First-principles data

amorphous oxide of In and Zn in the atomic ratio 5:1, O atom (bonded to 2 In and 2 Zn; 3.68 Å from the defect) at interstitial H (charge +1; as a hydroxyl; nearest metals Zn at 2.5 Å, Zn at 2.5 Å, In at 2.7 Å, In at 2.7 Å and In at 2.8 Å) by r²SCAN (remark: not checked against measurements; a learned potential made the glass; without the cell's charged background, about 0.2 eV higher per unit of positive charge; with the core hole its sign may differ) => initial-state O 1s core-level binding energy shift relative to the O average in the defect-free film -0.31 eV, initial-state contribution to the O 1s binding energy shift, referenced to the same atom with no defect present -0.01 eV
amorphous mixed oxide of indium, gallium and zinc in the atomic proportions 4:1:1, O atom (bonded to 4 In; 3.11 Å from the defect) at an O vacancy holding one H (charge +1; as H on metal; the missing O was bonded to 3 In; nearest metals In at 2.1 Å, In at 2.2 Å, In at 2.9 Å, In at 3.7 Å and In at 3.7 Å) by r²SCAN (remark: not checked against measurements; a learned potential made the glass; without the cell's charged background, about 0.2 eV higher per unit of positive charge; with the core hole its sign may differ) => initial-state O 1s core-level binding energy shift relative to the O average in the defect-free film -0.37 eV, initial-state contribution to the O 1s binding energy shift, referenced to the same atom with no defect present 0.01 eV
amorphous mixed oxide of indium, gallium and zinc in the atomic proportions 2:1:2, O atom (neighbours Ga at 1.85 Å (which has 4 O), Zn at 1.86 Å (3 O), Zn at 1.92 Å (4 O); 3.38 Å from the defect) at an O vacancy holding one H (charge +1; as H on metal; the missing O was bonded to 2 In and 1 Zn; nearest metals In at 2.1 Å, Zn at 2.5 Å, Zn at 2.6 Å, In at 2.7 Å and Zn at 3.2 Å) by r²SCAN (remark: not checked against measurements; a learned potential made the glass; without the cell's charged background, about 0.2 eV higher per unit of positive charge; with the core hole its sign may differ) => initial-state O 1s core-level binding energy shift relative to the O average in the defect-free film -0.31 eV, initial-state contribution to the O 1s binding energy shift, referenced to the same atom with no defect present -0.70 eV
amorphous Ga-Zn oxide (Ga:Zn = 2:1), O atom (bonded to 2 Ga and 1 Zn; 2.85 Å from the defect) at interstitial H (charge -1; as H on metal; nearest metals Ga at 1.5 Å, Zn at 2.2 Å, Ga at 2.7 Å, Ga at 3.2 Å and Zn at 3.7 Å) by r²SCAN (remark: not checked against measurements; a learned potential made the glass; usually not the lowest form at this charge; without the cell's charged background, about 0.2 eV higher per unit of positive charge; with the core hole its sign may differ) => initial-state O 1s core-level binding energy shift relative to the O average in the defect-free film -0.51 eV, initial-state contribution to the O 1s binding energy shift, referenced to the same atom with no defect present -0.17 eV
amorphous oxide of In and Ga in the atomic ratio 1:5, O atom (bonded to 1 In and 2 Ga; 3.75 Å from the defect) at an O vacancy holding one H (charge +1; as H on metal; the missing O was bonded to 1 In and 2 Ga; nearest metals Ga at 1.9 Å, Ga at 2.1 Å, In at 2.2 Å, Ga at 3.6 Å and Ga at 3.6 Å) by r²SCAN (remark: not checked against measurements; a learned potential made the glass; without the cell's charged background, about 0.2 eV higher per unit of positive charge; with the core hole its sign may differ) => initial-state O 1s core-level binding energy shift relative to the O average in the defect-free film -0.16 eV, initial-state contribution to the O 1s binding energy shift, referenced to the same atom with no defect present 0.11 eV
amorphous oxide of In and Zn in the atomic ratio 1:1, O atom (bonded to 4 In; 1.92 Å from the defect) at an O vacancy (charge +2; the missing O was bonded to 3 In and 1 Zn; nearest metals In at 2.0 Å, Zn at 2.2 Å, In at 2.4 Å, In at 2.5 Å and In at 3.5 Å) by r²SCAN (remark: not checked against measurements; a learned potential made the glass; without the cell's charged background, about 0.2 eV higher per unit of positive charge; with the core hole its sign may differ) => initial-state O 1s core-level binding energy shift relative to the O average in the defect-free film 0.73 eV, initial-state contribution to the O 1s binding energy shift, referenced to the same atom with no defect present 0.00 eV
amorphous oxide of In and Ga in the atomic ratio 3:1, O atom (bonded to 3 In and 1 Ga; 2.67 Å from the defect) at interstitial H (charge -1; as a hydroxyl; nearest metals In at 2.6 Å, In at 2.6 Å, In at 3.0 Å, In at 3.0 Å and Ga at 3.2 Å) by r²SCAN (remark: not checked against measurements; a learned potential made the glass; it may ionize in a larger cell; metals trap two of the electrons, and in HSE06 such forms are almost never as stable as charge +1; includes a lasting rearrangement of the glass; without the cell's charged background, about 0.2 eV higher per unit of positive charge; with the core hole its sign may differ) => initial-state O 1s core-level binding energy shift relative to the O average in the defect-free film -0.02 eV, initial-state contribution to the O 1s binding energy shift, referenced to the same atom with no defect present 0.06 eV
amorphous mixed oxide of indium, gallium and zinc in the atomic proportions 1:2:1, O atom (bonded to 1 In and 2 Ga; 2.82 Å from the defect) at an O vacancy holding one H (charge -1; as H on metal; the missing O was bonded to 1 In, 1 Ga and 1 Zn; nearest metals Zn at 1.7 Å, Ga at 1.9 Å, In at 2.6 Å, Ga at 3.0 Å and Ga at 3.4 Å) by r²SCAN (remark: not checked against measurements; a learned potential made the glass; it may ionize in a larger cell; metals trap two of the electrons, and in HSE06 such forms are almost never as stable as charge +1; without the cell's charged background, about 0.2 eV higher per unit of positive charge; with the core hole its sign may differ) => initial-state O 1s core-level binding energy shift relative to the O average in the defect-free film 0.14 eV, initial-state contribution to the O 1s binding energy shift, referenced to the same atom with no defect present -0.43 eV
amorphous In-Ga-Zn oxide (In:Ga:Zn = 1:1:4), O atom (bonded to 1 In, 1 Ga and 2 Zn; 3.17 Å from the defect) at an O vacancy (charge 0; the missing O was bonded to 1 In and 3 Zn; nearest metals Zn at 1.5 Å, Zn at 1.6 Å, Zn at 1.6 Å, In at 2.4 Å and Zn at 3.6 Å) by r²SCAN (remark: not checked against measurements; a learned potential made the glass; with the core hole its sign may differ) => initial-state O 1s core-level binding energy shift relative to the O average in the defect-free film 0.43 eV, initial-state contribution to the O 1s binding energy shift, referenced to the same atom with no defect present -0.07 eV
amorphous In-Zn oxide (In:Zn = 2:1), O atom (bonded to 3 In and 1 Zn; 3.27 Å from the defect) at interstitial H (charge -1; as a hydroxyl; nearest metals Zn at 2.5 Å, Zn at 2.6 Å, In at 2.7 Å, In at 2.8 Å and In at 2.9 Å) by r²SCAN (remark: not checked against measurements; a learned potential made the glass; metals trap two of the electrons, and in HSE06 such forms are almost never as stable as charge +1; includes a lasting rearrangement of the glass; without the cell's charged background, about 0.2 eV higher per unit of positive charge; with the core hole its sign may differ) => initial-state O 1s core-level binding energy shift relative to the O average in the defect-free film -0.01 eV, initial-state contribution to the O 1s binding energy shift, referenced to the same atom with no defect present -0.26 eV
amorphous oxide of In and Ga in the atomic ratio 1:2, O atom (bonded to 1 In and 2 Ga; 3.69 Å from the defect) at interstitial H (charge -1; as a hydroxyl; nearest metals Ga at 2.4 Å, Ga at 2.5 Å, Ga at 2.7 Å, Ga at 2.8 Å and In at 3.2 Å) by r²SCAN (remark: not checked against measurements; a learned potential made the glass; it may ionize in a larger cell; metals trap two of the electrons, and in HSE06 such forms are almost never as stable as charge +1; without the cell's charged background, about 0.2 eV higher per unit of positive charge; with the core hole its sign may differ) => initial-state O 1s core-level binding energy shift relative to the O average in the defect-free film 0.04 eV, initial-state contribution to the O 1s binding energy shift, referenced to the same atom with no defect present -0.23 eV
amorphous In-Ga-Zn oxide (In:Ga:Zn = 10:1:1), O atom (bonded to 4 In; 3.62 Å from the defect) at interstitial H (charge -1; as a hydroxyl; nearest metals Ga at 2.7 Å, Zn at 2.7 Å, In at 2.8 Å, In at 3.0 Å and In at 3.2 Å) by r²SCAN (remark: not checked against measurements; a learned potential made the glass; it may ionize in a larger cell; metals trap two of the electrons, and in HSE06 such forms are almost never as stable as charge +1; includes a lasting rearrangement of the glass; without the cell's charged background, about 0.2 eV higher per unit of positive charge; with the core hole its sign may differ) => initial-state O 1s core-level binding energy shift relative to the O average in the defect-free film 0.20 eV, initial-state contribution to the O 1s binding energy shift, referenced to the same atom with no defect present 0.45 eV
amorphous oxide of In and Ga in the atomic ratio 2:1, O atom (bonded to 2 In and 1 Ga; 3.05 Å from the defect) at interstitial H (charge +1; as a hydroxyl; nearest metals In at 2.5 Å, Ga at 2.6 Å, In at 2.6 Å, Ga at 2.8 Å and In at 2.8 Å) by r²SCAN (remark: not checked against measurements; a learned potential made the glass; without the cell's charged background, about 0.2 eV higher per unit of positive charge; with the core hole its sign may differ) => initial-state O 1s core-level binding energy shift relative to the O average in the defect-free film 0.08 eV, initial-state contribution to the O 1s binding energy shift, referenced to the same atom with no defect present 0.00 eV
amorphous oxide of In and Zn in the atomic ratio 1:3, O atom (bonded to 2 In and 2 Zn; 3.71 Å from the defect) at interstitial H (charge -1; as a hydroxyl; nearest metals Zn at 2.5 Å, Zn at 2.6 Å, Zn at 2.7 Å, Zn at 2.7 Å and In at 2.9 Å) by r²SCAN (remark: not checked against measurements; a learned potential made the glass; it may ionize in a larger cell; metals trap two of the electrons, and in HSE06 such forms are almost never as stable as charge +1; includes a lasting rearrangement of the glass; without the cell's charged background, about 0.2 eV higher per unit of positive charge; with the core hole its sign may differ) => initial-state O 1s core-level binding energy shift relative to the O average in the defect-free film 0.10 eV, initial-state contribution to the O 1s binding energy shift, referenced to the same atom with no defect present -0.07 eV
amorphous oxide of Ga and Zn in the atomic ratio 1:5, O atom (bonded to 4 Zn; 3.08 Å from the defect) at an O vacancy holding one H (charge +1; as H on metal; the missing O was bonded to 5 Zn; nearest metals Zn at 2.1 Å, Zn at 2.1 Å, Zn at 2.4 Å, Zn at 2.4 Å and Zn at 2.8 Å) by r²SCAN (remark: not checked against measurements; a learned potential made the glass; without the cell's charged background, about 0.2 eV higher per unit of positive charge; with the core hole its sign may differ) => initial-state O 1s core-level binding energy shift relative to the O average in the defect-free film -0.37 eV, initial-state contribution to the O 1s binding energy shift, referenced to the same atom with no defect present 0.17 eV
amorphous oxide of Ga and Zn in the atomic ratio 1:1, O atom (bonded to 2 Ga and 1 Zn; to 2 Ga and 2 Zn without the defect; 3.78 Å from the defect) at an O vacancy (charge +2; the missing O was bonded to 2 Ga and 1 Zn; nearest metals Ga at 1.6 Å, Ga at 2.0 Å, Zn at 2.0 Å, Zn at 3.0 Å and Zn at 3.4 Å) by r²SCAN (remark: not checked against measurements; a learned potential made the glass; includes a lasting rearrangement of the glass; without the cell's charged background, about 0.2 eV higher per unit of positive charge; with the core hole its sign may differ) => initial-state O 1s core-level binding energy shift relative to the O average in the defect-free film -0.13 eV, initial-state contribution to the O 1s binding energy shift, referenced to the same atom with no defect present 0.23 eV
amorphous mixed oxide of indium, gallium and zinc in the atomic proportions 1:3:2, O atom (bonded to 1 In and 2 Ga; 2.91 Å from the defect) at an O vacancy with one H 3.9 Å away (charge -1; as H on metal; the missing O was bonded to 1 Ga and 3 Zn; the metals nearest to the vacant site are Ga at 1.6 Å, Zn at 1.6 Å, Ga at 2.0 Å, Ga at 3.2 Å and Ga at 3.3 Å) by r²SCAN (remark: not checked against measurements; a learned potential made the glass; it may ionize in a larger cell; metals trap two of the electrons, and in HSE06 such forms are almost never as stable as charge +1; without the cell's charged background, about 0.2 eV higher per unit of positive charge; with the core hole its sign may differ) => initial-state O 1s core-level binding energy shift relative to the O average in the defect-free film -0.73 eV, initial-state contribution to the O 1s binding energy shift, referenced to the same atom with no defect present -0.19 eV
amorphous In-Ga-Zn oxide (In:Ga:Zn = 2:3:1), O atom (bonded to 2 Ga and 2 Zn; to 2 Ga and 1 Zn without the defect; 2.37 Å from the defect) at interstitial H (charge -1; as a hydroxyl; nearest metals In at 2.3 Å, Ga at 2.5 Å, Ga at 2.6 Å, Ga at 2.7 Å and Zn at 3.0 Å) by r²SCAN (remark: not checked against measurements; a learned potential made the glass; metals trap two of the electrons, and in HSE06 such forms are almost never as stable as charge +1; includes a lasting rearrangement of the glass; without the cell's charged background, about 0.2 eV higher per unit of positive charge; with the core hole its sign may differ) => initial-state O 1s core-level binding energy shift relative to the O average in the defect-free film 0.05 eV, initial-state contribution to the O 1s binding energy shift, referenced to the same atom with no defect present 0.11 eV
amorphous mixed oxide of indium, gallium and zinc in the atomic proportions 3:1:1, O atom (bonded to 2 In and 1 Ga; 3.72 Å from the defect) at an O vacancy holding two H (charge 0; as two H on metals; the missing O was bonded to 3 In and 1 Zn; nearest metals In at 2.1 Å, In at 2.1 Å, Zn at 2.3 Å, In at 2.5 Å and Zn at 2.9 Å) by r²SCAN (remark: not checked against measurements; a learned potential made the glass; with the core hole its sign may differ) => initial-state O 1s core-level binding energy shift relative to the O average in the defect-free film -0.39 eV, initial-state contribution to the O 1s binding energy shift, referenced to the same atom with no defect present 0.05 eV
amorphous In-Zn oxide (In:Zn = 1:2), O atom (bonded to 2 In and 1 Zn; to 3 In and 1 Zn without the defect; 3.00 Å from the defect) at an O vacancy holding one H (charge +1; as H on metal; the missing O was bonded to 1 In and 3 Zn; nearest metals Zn at 1.9 Å, Zn at 1.9 Å, In at 2.4 Å, Zn at 2.8 Å and In at 3.0 Å) by r²SCAN (remark: not checked against measurements; a learned potential made the glass; includes a lasting rearrangement of the glass; without the cell's charged background, about 0.2 eV higher per unit of positive charge; with the core hole its sign may differ) => initial-state O 1s core-level binding energy shift relative to the O average in the defect-free film -0.09 eV, initial-state contribution to the O 1s binding energy shift, referenced to the same atom with no defect present -0.02 eV
amorphous InGaZnO₄ (a-InGaZnO₄), O atom (bonded to 2 In, 1 Ga and 1 Zn; 3.23 Å from the defect) at interstitial H (charge +1; as a hydroxyl; nearest metals Ga at 2.6 Å, In at 2.7 Å, In at 2.7 Å, Ga at 3.0 Å and Zn at 3.4 Å) by r²SCAN (remark: not checked against measurements; a learned potential made the glass; includes a lasting rearrangement of the glass; without the cell's charged background, about 0.2 eV higher per unit of positive charge; with the core hole its sign may differ) => initial-state O 1s core-level binding energy shift relative to the O average in the defect-free film 0.14 eV, initial-state contribution to the O 1s binding energy shift, referenced to the same atom with no defect present -0.21 eV
amorphous In₂O₃ (a-In₂O₃), O atom (bonded to 4 In; 2.77 Å from the defect) at interstitial H (charge +1; as a hydroxyl; nearest metals In at 2.5 Å, In at 2.6 Å, In at 2.6 Å, In at 3.0 Å and In at 3.4 Å) by r²SCAN (remark: not checked against measurements; a learned potential made the glass; without the cell's charged background, about 0.2 eV higher per unit of positive charge; with the core hole its sign may differ) => initial-state O 1s core-level binding energy shift relative to the O average in the defect-free film -0.01 eV, initial-state contribution to the O 1s binding energy shift, referenced to the same atom with no defect present 0.04 eV
amorphous oxide of In and Zn in the atomic ratio 1:5, O atom (bonded to 4 Zn; 3.07 Å from the defect) at an O vacancy holding one H (charge +1; as H on metal; the missing O was bonded to 1 In and 3 Zn; nearest metals In at 2.0 Å, Zn at 2.1 Å, Zn at 2.3 Å, Zn at 3.1 Å and Zn at 3.2 Å) by r²SCAN (remark: not checked against measurements; a learned potential made the glass; without the cell's charged background, about 0.2 eV higher per unit of positive charge; with the core hole its sign may differ) => initial-state O 1s core-level binding energy shift relative to the O average in the defect-free film 0.44 eV, initial-state contribution to the O 1s binding energy shift, referenced to the same atom with no defect present -0.14 eV
amorphous mixed oxide of indium, gallium and zinc in the atomic proportions 1:4:1, O atom (of a hydroxyl; neighbours Ga at 1.83 Å (which has 4 O), Zn at 2.01 Å (5 O); H at 1.008 Å; 1.01 Å from the defect) at interstitial H (charge +1; as a hydroxyl; nearest metals Ga at 2.3 Å, Ga at 2.4 Å, Zn at 2.5 Å, Zn at 2.6 Å and Ga at 3.1 Å) by r²SCAN (remark: not checked against measurements; a learned potential made the glass; without the cell's charged background, about 0.2 eV higher per unit of positive charge; with the core hole its sign may differ) => initial-state O 1s core-level binding energy shift relative to the O average in the defect-free film 0.86 eV, initial-state contribution to the O 1s binding energy shift, referenced to the same atom with no defect present 1.54 eV